monoclinic hafnium oxide, Sc_Hf–Cuᵢ, charge -2 / r²SCAN (remark: such values missed their lab check) / O 1s E_B(defective) − E_B(pristine) in the initial-state picture for an atom 5.5 Å from the defect centre: -0.58 eV
W diffusion along the (20-21)[1-210] symmetric tilt grain boundary in hcp Ru / r²SCAN (remark: this method missed its lab check) / ΔE_sub of W relative to the most stable W state there: 0.00 eV / energy of the W–vacancy complex on Ru sites above the most stable W configuration there: 1.86 eV
ferroelectric Pca2_1 ZrO₂(001) film sandwiched between Pd(111) electrodes under short-circuit conditions, 8 cation planes thick, fcc Pd strained to fit the film, abrupt single-domain model, polarization counted from cubic fluorite / PBEsol with a finer k-mesh on r2SCAN+rVV10 geometries (remark: the same calculation in HSE06 missed its lab check; the electrode is strained by up to 5.9%) / Φ_p (P pointing toward the interface): 1.31 eV
hafnium nitride (HfN) (Fm3̄m), point defect Fe_N, rich limits set by the pure elements or spontaneous vacancies, ignoring other compounds / PBEsol on r2SCAN geometries (remark: not checked against measurements) / dissolution energy of Fe from bulk Fe (Hf-rich): 2.83 eV / dissolution energy of Fe from bulk Fe (N-rich): 4.73 eV
bare (110)-oriented molybdenum surface, C atom (bonded to 2 C and Co, and to Mo of the surface) of intact adsorbed dicobalt hexacarbonyl tert-butylacetylene, coverage 0.65 per nm² / r2SCAN on r2SCAN+rVV10 geometries (remark: partly dissociated, with a bond stretched by over 18%) / ground-state Bader charge of C: -0.33 e / final-state Bader charge of C, including the core-hole charge: -1.16 e / gain in QTAIM electron population of the adsorbate due to the core hole (exaggerates the charge transfer): 0.95
silicon-rich amorphous SiN:H network in which H makes up 13% of the atoms (Si₅₂N₅₆H₁₆ cell), reaction Si-Si + H2 → Si-H + H-Si of one molecule with one Si-Si bond, at one 2.6 Å bond picked for a low transition state, with the attacked Si bonded to 2 N and 2 Si, and the leaving Si to 1 N and 3 Si at angles of 109°, 112° and 126° to the bond / rev-vdW-DF2 on r2SCAN+rVV10 geometries (remark: the same calculation in r2SCAN+rVV10 missed its lab check on reaction energies; the glass is a bond-switching model) / E(product) − E(empty glass) − E(free molecule): 0.14 eV
aluminum (Al) (Fm3̄m), freestanding nanowire (growth direction [111], diameter 2.41 nm), 199 atoms per repeat / PBEsol on rescaled r2SCAN geometries / N(E_F): 0.400 states/(eV atom)
O_i in the interfacial region of SiO₂ on Si(111), 0.5 Å into the Si from interface 2, bonded to 2 Si at charge 0, Fermi level at the VBM of Si, against O2 molecules / HISS (remark: one site in one model; not checked against measurements) / E_f (q = 0): -3.45 eV
α-cristobalite SiO₂(101) surface with 4.9 single silanol groups per nm², band of the O-C stretch of CH2 bonded to C and O (mixed with the C-C stretch of CH3 bonded to C; the 3rd highest in wavenumber of 3 such; one mode per cell) at the reacting site after the step O-H* + Hf(OEt)4 → O-Hf(OEt)3* + EtOH, 1.6 nm² cell / r2SCAN+rVV10 (remark: such values missed their lab check in r2SCAN+rVV10; the product may have lower forms) / ν̃_harm: 1075 1/cm
SnF₄(001), reaction Sn* + 4 F* + 3 Hacnac(g) → Sn vacancy + SnF(acnac)3(g) + 3 HF(g) (acnac = 4-iminopent-2-en-2-olate) at a top Sn atom (originally bonded to 6 F), 1.65 nm² cell / RPBE//r2SCAN+rVV10 (remark: r2SCAN+rVV10 missed its lab check on which materials etch) / overall reaction energy, normalised to the number of atoms removed: 2.42 eV
iridium (Ir) (Fm3̄m), randomly distributed S_Ir substitutional defects, 5.8 per 100 lattice sites, atoms at rest, averaged over directions / PBEsol + Kubo-Greenwood (remark: not fully relaxed) / electrical resistivity in the T → 0 limit: 28.3 micro-ohm cm / concentration-normalised residual resistivity of the defects: 4.9 μΩ cm per % of sites
dimerized Ge(100)-(2×1) slab with one Ge–SH and one Ge–H bond per dimer (all Ge–SH on the same side of the row), band of the S-H stretch of SH bonded to Ge (one mode per cell) at the reacting site before the step S-H* + SiMe3(NMe2) → S-SiMe3* + HNMe2, 1.3 nm² cell / rev-vdW-DF2 (remark: not checked against measurements) / infrared intensity I_⊥ (per cell, field perpendicular to the surface plane): 0.0 km/mol